First-principles data

RPBE predicts that the SnNi2Co2Mn2Ge(112) surface (space group P-4m2) (remark: on (112), C next to Co, Mn and Ni, O to Co, Mn and Sn) has a barrier to splitting gaseous CO in RPBE of 1.03 eV, a barrier to splitting adsorbed CO in RPBE of 2.68 eV and a transition-state energy for splitting CO in RPBE of 1.03 eV.
RPBE predicts that the AlIr3Fe4(001) surface (space group P21/m) (remark: on (001), next to Fe and Ir) has a barrier to splitting gaseous CO in RPBE of 1.09 eV, a barrier to splitting adsorbed CO in RPBE of 3.01 eV and a transition-state energy for splitting CO in RPBE of 1.09 eV.
RPBE gives the AlTiRu2(001) surface (space group Pmma) (remark: on (001), C next to Ru, O to Al and Ru) a barrier to splitting gaseous CO in RPBE of 0.61 eV, a barrier to splitting adsorbed CO in RPBE of 2.41 eV, a transition-state energy for splitting CO in RPBE of 0.61 eV and an energy of CO's fragments side by side in RPBE of -0.26 eV.